Calculations on TiSi2-type TiGe₂ (uniaxially strained by +3% along [010], zero transverse strain) with optB88-vdW yield a density of states within about 0.2 eV of the Fermi energy of 0.387 states/eV per atom.
Calculations on Li2SnGeS4 [Cm] with SCAN+rVV10 yield a calculated E_g of 2.18 eV.
With EAM (force field), we obtain for WAu7 [I4/mmm] (remark: doubtful: it relaxed to a cell whose proportions differ from the given one's by over 8%) an incompressibility of 164 GPa.
Calculations on cubic TaCo₂ [Fd-3m] (alternating spin-up and spin-down (001) planes) with GGA-PBEsol yield a crystal density of 13.59 g/cc and an average nearest-neighbor distance ⟨d_NN⟩ of 2.481 Å. Experimentally, TaCo2 (α, MgZn2 type, P63/mmc) has a density of 12.73 g/cm³ (X-ray density, X-ray diffraction).